DFT results

compound; method; calculated least direct gap [eV]; calculated band gap with spin-orbit coupling [eV]; density [g/cm³]; energy above competing phases [meV/atom]
wurtzite-derived Mg2SbN3; DFT-HSE06; 2.77; 2.77; 4.38; 43